Simulation summary

Crystal; Symmetry; Functional; Result
C16H10Br12; P-1; r²SCAN with spin–orbit coupling; "energy separation of the spin-split valence bands 0.00 meV; spin-splitting parameter α of the valence band 0.00 eV Å; spin-splitting energy ΔE (CB) 0.00 meV; spin-splitting parameter α of the conduction band 0.00 eV Å"
Ni3PdPt; C2/m; r2SCAN; "⟨V_Bader⟩(Ni) 10.8 Å3; ⟨V_Bader⟩(Pd) 14.9 Å3; ⟨V_Bader⟩(Pt) 16.6 Å3"
BaSr3Pd; Cmc21; r²SCAN+rVV10; "product of resistivity and electron mean free path along the least favourable axis 71.3 ×10⁻¹⁶ Ω m²; spin polarisation of the current -22 %"
Sc6Ni5; Immm; r2SCAN; "reflection dip wavelength λ_dip 520 nm; reflectivity at the dip 37 %"
YCo2Zn5; Immm; r2SCAN; "ħω_p (intraband, unscreened) 3.73 eV; unscreened plasma energy (minimum over polarisation directions) 3.15 eV; energy of the lowest plasmon mode 13.29 eV; −ε1/ε2 at 633 nm 0.61; solar absorptance of an opaque sample 34 %; visible light transmission (VLT) through a 10 nm film 22 %"
La2ON; R-3m; r2SCAN; "⟨V_Bader⟩(La) 20.4 Å3; ⟨V_Bader⟩(O) 14.2 Å3; ⟨V_Bader⟩(N) 15.9 Å3"
cubic antiperovskite Sr3PN; -; r²SCAN+rVV10; "per-atom electron population of the occupied P(3p) states 4.8; occupied P 3p band centre relative to the VBM -1.69 eV; per-atom electron population of the occupied N(2p) states 4.9; occupied N 2p band centre relative to the VBM -1.31 eV"
Sc3AgAl3Si2; P-62m; r2SCAN; density of states at the Fermi level 0.55 per eV per atom